Computed values

According to r2SCAN+D4, LaLiTe2 (No. 166) has a formation energy per atom of -1.60 eV atom⁻¹.
According to SevenNet-l3i5 (machine-learned potential), RuLa2NaO6 (No. 12) (remark: not the ground state) has a formation energy per atom of -2.35 eV atom⁻¹.
According to rev-vdW-DF2, AgSr2Si (No. 38) has a formation energy per atom of -0.30 eV atom⁻¹.
According to DFT (r2SCAN), Ga3Rh2Ni (No. 123) has a formation energy per atom of -0.59 eV atom⁻¹.
At the hybrid DFT (HSE06) level, MgS (F-43m) shows a formation energy per atom of -1.57 eV atom⁻¹. Experiment gives MgS (Fm-3m) a formation enthalpy of -345.8 kJ/mol (298 K).
According to hybrid DFT (HSE06), BaSrIn2O6 (Fm-3m) has a formation energy per atom of -1.62 eV atom⁻¹.
At the DFT (r2SCAN) level, InAsSSe3 (P1) shows a formation energy per atom of -0.29 eV atom⁻¹.
At the MACE-MPA-0 (machine-learned potential) level, ScLaGe2 (No. 38) shows a formation energy per atom of -0.73 eV atom⁻¹.
According to DFT (r2SCAN), SnSi5C6 (No. 156) has a formation energy per atom of -0.08 eV atom⁻¹.
At the hybrid DFT (HSE06) level, Ba6Sr2MgCa3 (Imm2) shows a formation energy per atom of 0.04 eV atom⁻¹.
At the SG4 level, GaAl2B6 (No. 166) shows a formation energy per atom of 0.05 eV atom⁻¹.
At the DFT (r2SCAN) level, CuCo3Ti2 (No. 166) (remark: doubtful: the cells may be in different spin or electronic states, so their differences needn't come from the stated change) shows a formation energy per atom of -0.19 eV atom⁻¹.
According to PET-OMAD-S (machine-learned potential), SrB2C2 (No. 140) has a formation energy per atom of -0.31 eV atom⁻¹.
According to DFT (PBEsol), AlCu5Hf (No. 123) has a formation energy per atom of 0.09 eV atom⁻¹.
At the SOGGA level, In2CrY6N3 (No. 12) shows a formation energy per atom of -0.92 eV atom⁻¹.
At the BEEF-vdW level, Zn2SnCdTe4 (No. 82) shows a formation energy per atom of -0.33 eV atom⁻¹.
According to MACE-MPA-0+D3(BJ) (machine-learned potential), LuBa2PO6 (No. 225) has a formation energy per atom of -3.03 eV atom⁻¹.
At the optB86b-vdW level, Na2CoSnO4 (P2/m) (remark: doubtful: it includes the strain energy of another functional's geometry) shows a formation energy per atom of -1.62 eV atom⁻¹.
According to DFT (r2SCAN), ZnNiIrTa (No. 119) has a formation energy per atom of -0.46 eV atom⁻¹.
According to DFT (PBEsol), Ag2CuC3N3Se2S (No. 8) has a formation energy per atom of 0.31 eV atom⁻¹.
According to DFT (PBEsol), MgHg3SSe3 (No. 6) has a formation energy per atom of -0.47 eV atom⁻¹.
According to BEEF-vdW, SeO2 (P212121) (remark: doubtful: it relaxed to a cell whose proportions differ from the given one's by over 8%) has a formation energy per atom of -0.69 eV atom⁻¹. In the lab, SeO2 (P42/mbc) shows a formation enthalpy of -225.1 kJ/mol (298 K).
At the MACE-MPA-0 (machine-learned potential) level, Eu4STe3 (C2/m) shows a formation energy per atom of -1.79 eV atom⁻¹.
According to PET-OMat-S (machine-learned potential), Ni3Ru3MoTi (No. 99) has a formation energy per atom of -0.19 eV atom⁻¹.